Calculated properties

When a Zn atom (neighbours O at 1.93, 1.93 and 2.00 Å; H at 1.75 Å; nearest metal Ga at 2.85 Å; 1.75 Å from the defect) at an O vacancy holding one H (charge 0; as H on metal; the missing O was bonded to 3 In; nearest metals In at 1.8 Å, In at 2.0 Å, In at 2.2 Å, Zn at 3.1 Å and Zn at 3.3 Å) in low-density a-InGaZnO4 (ρ = 4.75 g/cm³) is calculated with r²SCAN (remark: not checked against measurements; a learned potential made the glass; it may ionize in a larger cell; the isotropic part lacks core polarization; this form is never the stable one in HSE06), the isotropic HFCC of ⁶⁷Zn is 59.4 MHz, the ⁶⁷Zn hyperfine principal value (smallest in magnitude) is 54.8 MHz, the ⁶⁷Zn hyperfine principal value (intermediate in magnitude) is 55.0 MHz and the ⁶⁷Zn hyperfine tensor eigenvalue of greatest magnitude is 68.3 MHz.